{"formula": "GdH₃", "sg": "#194", "xc": "DFT-HSE06", "total magnetic moment per atom [μB/atom]": 1.75}
{"formula": "NiCu₂Ba₂O₂Se₂", "sg": "#139", "xc": "DFT-HSE06", "remark": "doubtful: the run may have ended in a false, metastable or unconverged electronic or spin state", "total magnetic moment per atom [μB/atom]": 0.02}
{"formula": "C₄H₂₀B₄Cl₂P₂O₆", "sg": "#2", "xc": "SCAN", "remark": "doubtful: it includes the strain energy of another functional's geometry", "E_f [eV/atom]": -0.80}
{"formula": "HfTi₃C₄", "sg": "#65", "xc": "DFT-r2SCAN", "volume [Å3/atom]": 10.8}
{"formula": "Ta₃B₄", "sg": "#71", "xc": "rSCAN", "density of electronic states g(E) within roughly 0.2 eV on either side of the Fermi level [states/eV per atom]": 0.251}
{"formula": "GeBr₂", "sg": "#186", "xc": "DFT-PBEsol", "electron band mass [m_0]": 0.35}
{"formula": "Al₁₂MoNb₂", "sg": "#8", "xc": "DFT-r2SCAN", "lattice parameter along the a axis [angstrom]": 5.313, "lattice parameter b [angstrom]": 17.94, "unit-cell parameter c [angstrom]": 5.261, "crystallographic density Dx [g/cm3]": 4.068, "mean nearest-neighbour distance [angstrom]": 2.647, "interaxial angle β in the conventional cell [degrees]": 99.63}
{"formula": "V₂Cu₂Se₃S₃", "sg": "#6", "case": "uniaxial strain ∥ [001]: +1.5%", "xc": "rev-vdW-DF2", "volume [Å3/atom]": 17.9}